Simulation summary

compound & symmetry & case & functional & remark & surface energy σ [J m-2] & measured \\
\hline
B20 NiSi & P213 & (001) surface, 6.7 Å film & PET-OMAD-S (machine-learned potential) & - & 1.02 & - \\
hcp La(10$\bar{1}$0) slab & P6$_{3}$/mmc, #194 & 12.7 Å film & revPBE+D3(BJ) & doubtful: it includes the strain energy of another functional's geometry & 1.14 & - \\
cobalt silicide (Co$_{3}$Si) & P6$_{3}$/mmc, #194 & (0001) face, 7.9 Å film & DFT-LDA & doubtful: it includes the strain energy of another functional's geometry & 2.67 & - \\
CuBiTeSe(010) slab & Pmc2$_{1}$, #26 & 4.4 Å film & PBE+D3 & doubtful: it includes the strain energy of another functional's geometry & 0.32 & - \\
rutile-type SiO$_{2}$(110) slab & - & 14.8 Å film & PBE+D3(BJ) & doubtful: it includes the strain energy of another functional's geometry & 1.57 & SiO2 (phase not stated): mean surface energy = 0.307 J/m² (silica) \\
InGaMgO4 & R3m & (11-20) surface, 5.0 Å film & r²SCAN & - & 1.39 & - \\
CsCl-type HfRu(110) slab & - & 13.8 Å film & GGA-PBE & - & 2.30 & - \\
Zr-Ga compound ZrGa$_{3}$ & I4/mmm, #139 & (100) face, 5.9 Å film & r²SCAN & doubtful: it includes the strain energy of another functional's geometry & 1.59 & - \\
Co-Fe compound CoFe & Cmmm, #65 & (100) face, 4.2 Å film & PET-OMat-S (machine-learned potential) & - & 2.69 & - \\
marcasite-type NiSb$_{2}$(010) slab & - & 6.4 Å film & MACE-MPA-0 (machine-learned potential) & - & 0.60 & - \\
tantalum phosphide (TaP$_{4}$) & C2/c, #15 & (001) face, 5.5 Å film & GGA-PBE & doubtful: it includes the strain energy of another functional's geometry & 0.74 & - \\
Fe-Co-Pd compound FeCoPd & I4mm, #107 & (100) face, 7.2 Å film & PET-OMat-S (machine-learned potential) & - & 1.89 & - \\
sodium silver oxide (NaAgO) & F$\bar{4}$3m, #216 & (110) face, 6.0 Å film & r²SCAN & doubtful: it includes the strain energy of another functional's geometry & 0.46 & - \\
Sn$_{2}$GeSeTe$_{2}$(11$\bar{2}$0) slab & P3m1, #156 & 8.5 Å film & TPSS & doubtful: it includes the strain energy of another functional's geometry & 0.22 & - \\
lutetium gold germanide (LuAuGe) & P6$_{3}$mc, #186 & (11$\bar{2}$0) face, 4.4 Å film & GGA-PBE & - & 1.10 & - \\
LaNi2P2 & I4/mmm & (100) surface, 4.0 Å film & PET-OMat-S (machine-learned potential) & - & 1.18 & - \\
ordered Ga$_{0.2}$Al$_{0.8}$N(100) slab & C2/m, #12 & 16.8 Å film & SevenNet-0 (machine-learned potential) & - & 3.56 & - \\
B27 TiSi(100) slab & - & 9.7 Å film & GGA-PBEsol & - & 2.60 & - \\
Mg-Au compound Mg$_{3}$Au & P6$_{3}$/mmc, #194 & (0001) face, 17.0 Å film & GGA-PBEsol & doubtful: it includes the strain energy of another functional's geometry & 0.97 & - \\
AlB2-type ZrB$_{2}$(11$\bar{2}$0) slab & - & 9.4 Å film & DFT-LDA & - & 4.02 & - \\
ZrLiSiAs & P4/nmm & (100) surface, 7.3 Å film & GGA-PBEsol & - & 1.83 & - \\
C14 ScMn$_{2}$(10$\bar{1}$0) slab & P6$_{3}$/mmc, #194 & 8.4 Å film & RPBE & doubtful: it includes the strain energy of another functional's geometry & 2.01 & - \\
HfSiO4 & Pmn21 & (100) surface, 8.9 Å film & GGA-PBEsol & doubtful & 0.97 & - \\
Ga2Al3PSb4 & R3m & (11-20) surface, 8.5 Å film & r²SCAN & - & 0.58 & - \\
scandium tantalum germanide (ScTaGe$_{4}$) & F222, #22 & (110) face, 6.7 Å film & SevenNet-l3i5 (machine-learned potential) & - & 1.11 & - \\
Ga3P2As & Cm & (010) surface, 5.8 Å film & PET-OMat-S (machine-learned potential) & - & 0.67 & - \\
NbTiN2 & P-3m1 & (10-10) surface, 10.1 Å film & PET-OMat-S (machine-learned potential) & - & 1.50 & - \\
platinum palladium nickel silicide (PtPd$_{3}$Ni$_{2}$Si$_{3}$) & Amm2, #38 & (010) face, 5.3 Å film & GGA-PBE & doubtful: it includes the strain energy of another functional's geometry & 1.97 & - \\
rhombohedral Bi(0001) slab & R$\bar{3}$m, #166 & 11.5 Å film & DFT-LDA & - & 0.36 & Bi (phase not stated): mean surface energy = 0.5 J/m² (513 K) \\
ordered Sc$_{0.75}$Al$_{0.25}$N(010) slab & C2/m, #12 & 4.6 Å film & GGA-PBEsol & - & 3.06 & - \\
anti-NiAs-type NbN(10$\bar{1}$0) slab & - & 10.3 Å film & SevenNet-l3i5 (machine-learned potential) & - & 2.02 & - \\
Ni-Cu compound NiCu$_{3}$ & C2/m, #12 & (010) face, 5.0 Å film & DFT-LDA & doubtful: it includes the strain energy of another functional's geometry & 2.33 & - \\